{"formula": "cubic gallium antimonide", "sg": "No. 216", "case": "under a constant hydrostatic tension of 2 GPa, in tension along [111], other stresses relaxed, stress and strain counted from the hydrostatic state", "xc": "r2SCAN", "lateral strain in the [11̄0] direction at 1% elongation [%]": -0.1, "lateral strain in the [11̄0] direction at 2.5% elongation [%]": -0.3, "lateral strain in the [11̄0] direction at 5% elongation [%]": -0.6, "lateral strain in the [11̄0] direction at 7.5% elongation [%]": -0.7, "lateral strain in the [11̄0] direction at 10% elongation [%]": -0.9, "lateral strain in the [11̄0] direction at 12.5% elongation [%]": -0.9}
{"formula": "Be on Ta's site in amorphous Ta39Al14N47", "case": "mean over sites", "xc": "r2SCAN", "remark": "not checked against measurements; a learned potential made the glass; only 2 sites gave a value; sites were chosen for an easy hop of the host's atom", "jump barrier into an adjacent tantalum vacancy [eV]": 0.25}
{"formula": "short-circuited capacitor of tetragonal P4mm KNbO₃(001) with Rh-terminated RhAl(001) electrodes", "case": "16 cation planes thick, ending in NbO2 below and KO above, CsCl-type RhAl strained to fit the film, abrupt single-domain model, polarized toward the top interface", "xc": "PBEsol on r2SCAN+rVV10 geometries", "remark": "the same calculation in HSE06 missed its lab check; the electrode is strained by up to 5.6%; sensitive to the k-mesh; carriers spilled into the film in r2SCAN+rVV10, so barriers and fields reflect a pinned band edge, not the interface", "n-type SBH (polarization away from the interface) [eV]": -0.10, "electron barrier height for polarization directed toward the interface [eV]": -0.26, "hole Schottky barrier height with polarization pointing away from the interface [eV]": 1.65, "hole injection barrier at the electrode to which the polarization points [eV]": 1.81}
{"formula": "In-Zn-O in the amorphous phase (In:Zn at. ratio 1:3)", "case": "In atom (neighbours O at 2.01, 2.02, 2.09 and 2.16 Å; nearest metal Zn at 2.98 Å; 2.45 Å from the defect) at an O vacancy (charge +2; the missing O was bonded to 2 In and 2 Zn; nearest metals In at 2.4 Å, In at 2.5 Å, Zn at 2.5 Å, Zn at 2.9 Å and Zn at 2.9 Å)", "xc": "r2SCAN ΔSCF", "remark": "not checked against measurements; a learned potential made the glass; without the cell's charged background, about 0.2 eV higher per unit of positive charge", "In 3d core-level binding energy shift relative to the In average in the defect-free film [eV]": 0.13}
{"formula": "tetragonal (P42/nmc) Hf0.5Zr0.5O2 with Sc on 12.5% of the cation sites and compensating vacancies on 3.12% of the O sites", "case": "clamped to the polar phase's (001) plane at -2% biaxial strain, in its own lowest orientation, one quasi-random Hf14Zr14Sc4O62 cell", "xc": "HSE06 on r2SCAN+rVV10 geometries", "remark": "not checked against measurements; the polar phase is strongly distorted", "highest occupied level relative to that of the polar Pca2_1 film, aligned at the anions [eV]": -0.13, "conduction band edge relative to that of the polar Pca21 film, with levels aligned at the anions [eV]": 0.26}
{"formula": "orthorhombic titanium disilicide", "sg": "No. 63", "case": "Heᵢ diffusion, in the fastest direction, along [001], under 1 bar of He, as if the solution stayed dilute and no compound formed", "xc": "PBEsol + harmonic transition-state theory on rescaled r2SCAN geometries and vibrations", "remark": "not checked against measurements; the barrier within one plane is at rougher settings; reaching this path from the most stable site may cost more", "log10 permeability in atoms/(m·s) at 100 °C": -48.7, "log10 permeability in atoms/(m·s) at 400 °C": -20.0, "log10 permeability in atoms/(m·s) at 800 °C": -6.7}
{"formula": "GaN(101̄0) fully covered with Ga–NH₂ and N–H groups (one adsorbate per top-layer Ga or N)", "case": "band of the N-H stretch of weakly hydrogen-bonded NH bonded to three Ga (one mode per cell) at the reacting site after the step N-H* + HfCl4 → N-HfCl3* + HCl, 1.0 nm² cell", "xc": "PBEsol", "remark": "not checked against measurements; the product may have lower forms; rough, from few k-points", "total in-plane IR intensity per cell (both components added) [km/mol]": 88}
{"formula": "a Ge vacancy near the interface of pseudomorphic Si0.5Ge0.5 on Si(001)", "case": "7.7 Å into the Si0.5Ge0.5 from interface 1, at a site bonded to 3 Ge + 1 Si, Fermi level at the VBM of Si0.5Ge0.5, against Ge", "xc": "HISS", "remark": "one site in one model; the defect moves or rebonds away from this site; not checked against measurements", "E^f (q = -2) [eV]": 4.73}
{"formula": "C at the Σ19 (116)[11̄0] STGB in bcc W", "case": "one solute atom per 0.62 nm²", "xc": "RPBE", "remark": "the same calculation in r2SCAN missed its lab check", "ΔE_seg for the lowest-energy segregation site, bulk W interstitial reference (negative = attractive) [eV]": -2.54}
{"formula": "In-Ga-O in the amorphous phase (In:Ga at. ratio 1:2)", "case": "O atom (bonded to 1 In and 2 Ga; 2.84 Å from the defect) at an O vacancy holding two H (charge 0; as two H on metals; the missing O was bonded to 2 Ga; nearest metals Ga at 1.7 Å, Ga at 1.9 Å, Ga at 2.6 Å, In at 3.4 Å and In at 3.5 Å)", "xc": "HSE06 on r2SCAN geometries", "remark": "such values missed their lab check; a learned potential made the glass; includes a lasting rearrangement of the glass", "¹⁷O NMR quadrupolar coupling parameter C_Q [MHz]": 5.45}
{"formula": "In-Ga-Zn oxide (amorphous, 1:3:2 metal atomic ratio)", "case": "Ga atom (bonded to 4 O; 3.67 Å from the defect) at an O vacancy with one H 3.8 Å away (charge -1; as H on metal; the missing O was bonded to 3 Ga; the metals nearest to the vacant site are Ga at 1.4 Å, In at 2.1 Å, Zn at 2.4 Å, Ga at 3.3 Å and Ga at 3.4 Å)", "xc": "r2SCAN", "remark": "such values missed their lab check; a learned potential made the glass; metals trap two of the electrons, and in HSE06 such forms are almost never as stable as charge +1", "⁷¹Ga QCC (C_Q) [MHz]": -17.3, "asymmetry parameter of the nuclear quadrupole interaction": 0.70}
{"formula": "non-crystalline Hf₂Si₂O₅N₂", "case": "reaction Si-N + HBr → Si-Br + H-N of one molecule with one Si-N bond, at one 1.72 Å bond picked as typical, with the attacked Si bonded to 2 O and 2 N, and the leaving N to 3 Si at angles of 109° and 128° to the bond", "xc": "r2SCAN+rVV10", "remark": "this method missed its lab check on reaction energies; a learned potential made the glass; other bonds change too; the search is unsure in glasses with a metal; the molecule splits at another bond first; the attacked bond doesn't fully break", "energy of reaction from the separated gas molecule and glass, negative when energetically favored [eV]": 1.15}
{"formula": "bare Ru(0001) surface", "case": "C atom (in C7H9; bonded to 3 C, and to Ru of the surface) of the adsorbed product of the step Ru(EtCp)2 → Ru(EtCp)* + EtCp*, coverage 0.99 per nm²", "xc": "PBEsol ΔSCF on r2SCAN+rVV10 geometries", "remark": "not checked against measurements; the product may have lower forms", "core-level C 1s binding-energy shift (relative to C bonded to 3 C and Ru in gaseous Ru(EtCp)2, after adding the adsorbate-free surface's work function) [eV]": -0.17}
{"formula": "short-circuited capacitor of tetragonal P4mm PbZr₀.₅Ti₀.₅O₃(001) with Co-terminated CoAl(001) electrodes", "case": "17 cation planes thick, ending in PbO, ordered alloy, CsCl-type CoAl strained to fit the film, abrupt single-domain model", "xc": "r2SCAN+rVV10", "remark": "not checked against measurements; sensitive to spin", "D at the film center [μC/cm²]": 79.0}
{"formula": "In-Ga-Zn oxide (amorphous, 3:1:1 metal atomic ratio)", "case": "In atom (bonded to 6 O; 3.11 Å from the defect) at interstitial H (charge -1; as a hydroxyl; nearest metals Ga at 2.5 Å, In at 2.6 Å, In at 2.6 Å, Ga at 2.6 Å and In at 3.1 Å)", "xc": "HSE06 on r2SCAN geometries", "remark": "such values missed their lab check, which had only other elements; a learned potential made the glass; metals trap two of the electrons, and in HSE06 such forms are almost never as stable as charge +1", "¹¹⁵In NQCC (C_Q) [MHz]": 181}
{"formula": "gaseous HfCl3(NH3)", "case": "name: amminetrichlorohafnium", "xc": "binary-encounter-Bethe (BEB) theory on G0W0 levels//ωB97X-D3(BJ)", "remark": "not checked against measurements", "total electron-impact ionization cross section at 50 eV [Å²]": 18.1, "total electron-impact ionization cross section at 70 eV [Å²]": 18.6, "total electron-impact ionization cross section at 100 eV [Å²]": 17.7, "total electron-impact ionization cross section at 200 eV [Å²]": 13.7, "total electron-impact ionization cross section at 500 eV [Å²]": 7.83, "total electron-impact ionization cross section at 1000 eV [Å²]": 4.70}